Simulation summary

- bare m-HfO2(-111) surface, F atom (bonded to Hf of the surface) of reacted SiMe3F (split into C3H9Si (on O) and F (on Hf)), coverage = 0.76/nm2: HSE06 ΔSCF on r2SCAN+rVV10 geometries (remark: not checked against measurements; other products may be lower) core-level F 1s binding-energy shift (relative to F bonded to Si in gaseous SiMe3F) -2.70 eV
- SiO2/GaN stack with interfaces on the polar GaN faces, Si atom (bonded to 3 O at 1.58 to 1.60 Å and 1 F at 1.68 Å; bonded to the added F; 2.0 Å into the amorphous SiO2 from the interface at the Ga face (0001) of GaN) at an O vacancy with added F (charge +1; 1.0 Å into the amorphous SiO2 from the interface at the Ga face (0001) of GaN) in a stack: r2SCAN ΔSCF on HSE06 geometries (remark: atoms' shifts narrowly missed their lab check; one small model of the interface; the frozen core made Si's shifts 12% too large in test molecules) XPS binding-energy shift of Si 2p from the same atom's defect-free value 1.37 eV
- β-Si3N4(0001) with 6.0 NH2/nm² and 6.0 NH/nm², band of the antisymmetric N-B stretch of BH2 bonded to B and N (2 modes per cell) at the reacting site after the step N-H* + B2H6 → N-B2H5* + H2, 1.5 nm² supercell: rev-vdW-DF2 (remark: the product may have lower forms) average interatomic distance in the bonds that stretch 1.553 Å
- cubic gallium arsenide, gallium–sulfur complex (Ga_As–S_As), charge 0, spin 1/2, about C1 symmetry, nucleus: Ga with 1 Ga at 2.37 Å and 3 As at 2.46 to 2.47 Å, 2.37 Å from the atom with the most spin: HSE06 (remark: sensitive to the k-mesh; rough, as it's sensitive to the k-mesh; the isotropic part lacks core polarization) ⁶⁹Ga isotropic hyperfine coupling -60.0 MHz, b(⁶⁹Ga) (axial hf term, A∥ = a + 2b) 0.48 MHz